Simulation summary

PET-OMat-S (machine-learned potential) run on Sr₂PbMoO₆ in Fm3̄m (remark: without LO-TO splitting) finished: top zone-centre optical mode = 740 cm^-1
GGA-PBE run on MnCoGe in P6₃/mmc finished: magnetization M = 0.9 μB per atom [lab value: saturation moment per atom = 0.9 μB (Ni2In type)]
MACE-MPA-0 (machine-learned potential) run on Sc3AlO6 in R3 finished: VRH shear modulus G = 89.79 GPa, Young's modulus E in the Hill approximation = 230.6 GPa, single-crystal elastic constant C11 = 320.7 GPa, single-crystal elastic constant C12 = 142.5 GPa, single-crystal elastic constant C13 = 104.3 GPa, single-crystal elastic constant C33 = 270.0 GPa
PBE+U run on RbLiMnF₆ in Imma finished: largest on-site spin moment = 3.140 μ_B
PET-OMat-S (machine-learned potential) run on Cs₂PbSnI₆ in P4/m, (001) biaxial strain, ε = -2.4% finished: average volume per atom = 48 Å³ per atom
PET-OMat-S (machine-learned potential) run on MoSiC₂ in P4̄m2 finished: E_form = 0.4 eV/atom
SevenNet-l3i5 (machine-learned potential) run on CaMgGe in F-43m finished: average volume per atom = 26 Å³ per atom
HSE run on ordered In₀.₇₅Sc₀.₂₅N in Pm, at the lattice parameters of In₃AlN₄ finished: calculated smallest direct gap = 1.944 eV
GFN1-xTB (tight binding) run on SnSi₆C₃ in Cm, at 6 GPa finished: calculated band gap = 0.0 eV
GGA-PBE run on Zr₃Si₅C₈ in P3m1, uniaxially strained by +2% along [0001] finished: mh* (harmonic average over directions) = 0.370 m_0, energy relative to the unstrained structure = 5.161 meV per atom, uniaxial stress (+ tensile, − compressive) = 6.585 GPa
GGA-PBEsol run on ZrSnTe₄, atomically thin sheet finished: mean NN distance = 2.893 Å, thickness excluding van der Waals radii = 3.570 Å, cell length a = 3.911 Å, b-axis length = 7.141 Å, ⟨d⟩ from the Te site to its 3 NNs = 2.923 Å
r²SCAN run on CaMg2Bi2 in P-3m1, +1% biaxial strain in the (0001) plane (remark: doubtful) finished: electron band mass = 0.30 m_0